Computed values

formula & symmetry & case & method & remark & result \\
\hline
thermal ALD of Mo on Mo(110) from Mo((CH3)3CN)2Cl2, then CH3CH2I, then H2 & - & doses: 10 Pa for 2 s then 100 Pa for 10 s then 100 Pa for 10 s, with 5 s purges & a mean-field microkinetic model on RPBE//rev-vdW-DF2 (worse than guessing on published processes) & this model missed its lab check; the model has no sink for the precursor's carbon, so any that stays limits growth; no growth of Mo, with solid Mo2C favoured; that may be false, as this functional puts deposition too far uphill & net Mo atom uptake per ALD cycle at 200 °C 0.00 atoms/nm²; net Mo atom uptake per ALD cycle at 300 °C 0.00 atoms/nm²; net Mo atom uptake per ALD cycle at 400 °C 0.00 atoms/nm² \\
electron-induced dipolar dissociation of gaseous ClCN into CN⁻ and Cl⁺ & - & parent molecule: cyanogen chloride & B2GP-PLYP-D3(BJ)//ωB97X-D3(BJ) & not checked against measurements & thermochemical threshold at 0 K 13.37 eV \\
decomposition of surface-bound cyclo[C(C(C)(CH3))CHCC(CH2)CHCH] to adsorbed cyclo[C(C(C)(CH3))CCC(CH2)CHCH] and adsorbed H over Ru(0001) & - & - & harmonic transition-state theory on rev-vdW-DF2 & this method missed its lab check on barriers & log10 k_f(200 °C) in s⁻¹ 4.5; log10 k_f(300 °C) in s⁻¹ 6.2; log10 k_f(400 °C) in s⁻¹ 7.3; log10 k_b (s⁻¹ per site, unit coverages) at 300 °C 7.5 \\
an extra K atom in amorphous Al2O3 & - & charge +1, mean over cells' lowest sites & r²SCAN & a learned potential made the glass & q_Bader(K) 0.83 e; total spin moment of the cell 0 μ_B \\
CHFBr⁺ + I + 2e⁻ channel in electron ionization of gaseous CHFBrI & - & - & r2SCAN-D4//ωB97X-D3(BJ) & - & thermochemical threshold at 0 K 10.36 eV \\
ligand-elimination step CoCl* + H* → Co* + HCl* on Co(0001) & - & - & optB88-vdW//rev-vdW-DF2 & this method puts whole depositions too far uphill & reaction energy with each species adsorbed separately 1.68 eV \\
two-atom system of uncharged N and Cs in free space & - & lowest electronic state found, classical scattering by the repulsive part of the potential, N striking Cs at rest, by laboratory energy & scalar-relativistic r2SCAN & not checked against measurements & nuclear stopping cross section at 111 eV 59.6 eV Å²; nuclear stopping cross section at 332 eV 105 eV Å²; nuclear stopping cross section at 1105 eV 167 eV Å²; nuclear stopping cross section at 3316 eV 223 eV Å² \\
amorphous InGaZnO4 with one O atom replaced by F & - & at an O site originally bonded to Zn at 1.91 Å, In at 2.16 Å, In at 2.16 Å, In at 2.29 Å, Fermi level at the conduction band minimum, against ½F2 and ½O2 & DD-PBE0 & a learned potential made the glass; not checked against measurements; one site in one model; includes a lasting rearrangement of the glass & E^f (q = -1) 1.04 eV \\
Ru5Si3 & Pbam, no. 55 & r2SCAN structure, axes c < a < b & r²SCAN & - & Fermi velocity averaged over the Fermi surface 2.98 ×10⁵ m/s \\
aqueous cleavage of the Si-O bond of Si(OH)2F-OSi(OH)3 (a cluster model of SiO2) by water (helped by acetic acid) & - & 3 further explicit waters, etchant at 1 mol/L, associative path & LC-ωPBE-D3(BJ)/SMD//B3LYP-D4 & this method missed its lab check; the change with temperature is unreliable & log10 of the reaction rate per bond in 1/s from the Eyring equation at 80 °C with 1 M etchant 3.4 \\
gaseous In(OiPr)2 & - & name: diisopropoxoindium & binary-encounter-Bethe (BEB) theory on Hartree-Fock orbitals with an ωB97M-V threshold & not checked against measurements & peak electron-impact TICS 22.4 Å²; position of the maximum in the electron ionisation cross-section 82 eV \\
dissociative (e,2e) reaction of gas-phase SFBr leading to neutral SBr and the F⁺ ion & - & - & CCSD(T)//ωB97X-D3(BJ) & not checked against measurements & thermochemical threshold at 0 K 20.72 eV \\
dissociative (e,2e) reaction of gas-phase AlBr3(C2H4) leading to neutral AlBr2(C2H4) and the Br⁺ ion & - & - & B2GP-PLYP-D3(BJ)//ωB97X-D3(BJ) & not checked against measurements & thermochemical threshold at 0 K 15.36 eV \\
Au & Fm-3m, no. 225 & in shear on (001) along [110], other stresses relaxed & r²SCAN & past the first instability in r2SCAN & separation of the neighboring gold atoms pulled apart most when sheared to 10.5% strain 3.061 Å; separation of the neighboring gold atoms pulled apart most when sheared to 12.2% strain 3.088 Å; separation of the neighboring gold atoms pulled apart most when sheared to 14% strain 3.116 Å; separation of the neighboring gold atoms pulled apart most when sheared to 15.8% strain 3.143 Å; separation of the neighboring gold atoms pulled apart most when sheared to 17.5% strain 3.171 Å \\
gas-phase reaction TaF3 → TaF2 + F & - & - & CCSD(T)//PBE0-D3(BJ) & a ground state's spin is unsure & reaction enthalpy for bond cleavage at 298 K 635.4 kJ mol⁻¹ \\
pristine (0001) facet of α-phase Al2O3 & - & Cl atom (bonded to Al of the surface; Cl-surface Al 2.12 Å) of the adsorbed product of the step HfCl3* → HfCl2* + Cl* (earlier: HfCl4 dissociates at its bond to Cl), coverage 0.73 per nm² & r2SCAN ΔSCF on r2SCAN+rVV10 geometries & not checked against measurements; the product may have lower forms & Cl 2p3/2 XPS chemical shift referenced to the Cl atom bonded to Hf in the free HfCl4 molecule -3.33 eV; initial-state component of the Cl 2p3/2 binding energy shift with respect to Cl bound to Hf in gaseous HfCl4 -2.93 eV; final-state contribution to the Cl 2p3/2 core-level shift relative to Cl bonded to Hf in gas-phase HfCl4 -0.40 eV \\
otherwise H-covered Si(001)-2×1 & - & reaction Ge2H6(g) → GeH3* + GeH3* (dissociative adsorption) at the two atoms of one dimer (bare Ge and bare Ge), 2.36 nm² cell & transition-state theory on ωB97M-V//r2SCAN+rVV10 & r2SCAN+rVV10 missed its lab check on barriers & log10 of the reaction rate per free site in s⁻¹ from the gas at 1 Torr and 400 °C 0.8; log10 of the reaction rate per free site in s⁻¹ from the gas at 1 Torr and 600 °C 1.0; log10 of the reaction rate per free site in s⁻¹ from the gas at 1 Torr and 800 °C 1.1; log10 of the reaction rate per free site in s⁻¹ from the gas at 1 Torr and 1000 °C 1.2; base-10 logarithm of the rate constant (s⁻¹) at 400 °C, with the adsorbed state as the initial state 7.7; base-10 logarithm of the rate constant (s⁻¹) at 600 °C, with the adsorbed state as the initial state 8.6 \\
β-Ga2O3 & - & Ga-site Zn (Zn_Ga), charge 0, spin 1/2, on the Ga site with 4 O at a mean 1.84 Å, about Cs symmetry, nucleus: Zn with 4 O at 1.89 to 2.02 Å, part of the defect, 2.02 Å from the atom with the most spin & PBEsol on HSE06 geometries & - & ⁶⁷Zn quadrupolar coupling constant C_Q 22.5 MHz; ∫(ρ↑ − ρ↓) dV over the atom's Voronoi cell 0.041 electrons \\
two-atom system of uncharged C and Y in free space & - & lowest electronic state found, relative to the separate atoms & scalar-relativistic PBE0 & not checked against measurements & interaction energy at a separation of 0.125 Å 10890.5 eV; interaction energy at a separation of 0.15 Å 7854.9 eV; interaction energy at a separation of 0.2 Å 4569.2 eV; interaction energy at a separation of 0.25 Å 2963.7 eV; interaction energy at a separation of 0.3 Å 1998.4 eV; interaction energy at a separation of 0.35 Å 1372.7 eV \\
bcc Mo(110) / one sheet of h-BN / bcc Mo(110) junction & - & listed from the bottom up, matched at 7:9:7 surface cells, strained by up to 1.3%, each crystal's close-packed rows turned from the last one's by 6° then 6°, taking the sheet's zigzag rows & vdW-DF-cx & the same calculation in r2SCAN missed its lab check; an idealized interface; a layer is distorted or partly rebuilt & work of adhesion (between the h-BN and the upper Mo) 1.38 J/m² \\
the third intermediate in the aqueous cleavage of the Si-N bond of Si(NH2)F2-N(SiH3)2 (a cluster model of silicon nitride) by water & - & 3 further explicit waters, in pure water, associative path; at this point: adduct & ωB97M-V/SMD//B3LYP-D4 & - & bond order (Wiberg) of the Si–N linkage to the departing fragment 0.62; central Si atomic charge (IAO) 1.86 e; q_IAO(leaving N) -1.33 e \\
4H-SiC(0001), with one H on each top Si atom & - & reaction Si-H* + MoOCl4 → Si-Cl* + MoHOCl3, 0.98 nm² cell, gas at 10 Pa & transition-state theory on r2SCAN+rVV10 & this method missed its lab check on sticking probabilities; an electron probably moves on adsorption; on the hexagonally stacked one of this polytype's two terraces; with estimated vibrations & Arrhenius activation energy E_a with the adsorbed state as initial state, T = 250 °C 1.83 eV; log10 of the frequency factor for reaction of the adsorbed molecule in s⁻¹ at 250 °C 12.1; log10 k_fwd (k_fwd in s⁻¹, adsorbed reactant) at 250 °C -5.6 \\
amorphous ternary oxide containing indium and zinc in a mole ratio of 1 to 2 & - & O atom (bonded to 4 Zn; 2.87 Å from the defect) at interstitial H (charge -1; as a hydroxyl; nearest metals Zn at 2.5 Å, Zn at 2.5 Å, Zn at 2.6 Å, Zn at 2.6 Å and In at 2.7 Å) & LAK on r2SCAN geometries & such values missed their lab check; a learned potential made the glass; it may ionize in a larger cell; metals trap two of the electrons, and in HSE06 such forms are almost never as stable as charge +1 & ¹⁷O C_Q -1.69 MHz \\
MoP & P-6m2, no. 187 & freestanding 3.02-nm-thick (0001)-oriented thin film, 19 atomic layers, both faces P-terminated, 300 K, current along [1-100] & RPBE on rescaled r2SCAN geometries & not checked against measurements & ballistic conductance per unit width G/W 21.4 G₀/nm; G_ballistic/A 0.546 ×10¹⁵ S/m²; (G_bal/A)/(G_bal/A)_bulk 0.914; bulk-normalized conductivity (CRTA, same τ as bulk) 0.685 \\